DFT results

According to PBEsol, hexagonal Nb4B2SnSe (space group P-6m2) has a volume of 15.4 Å³ per atom. At the r²SCAN level, orthorhombic Cr3WNb4N4 (space group Amm2) (uniaxial [100] strain of +1%) shows a volume of 11.5 Å³ per atom.